Simulation summary

formula & symmetry & method & powder-averaged static d [pm/V] & largest static d for like polarisations [pm/V] \\
\hline
BiVO4 & Pnc2 & r2SCAN, static, by perturbation theory & 12.57 & 16.87 \\